According to r²SCAN+rVV10, RbRh2P2 (rubidium rhodium phosphide) [P4/nmm] has a mass density of 5.63 g cm⁻³, an energy relative to competing phases of 286 meV/atom, an E_coh of 4.46 eV per atom and a D(E_F) of 0.51 per eV per atom.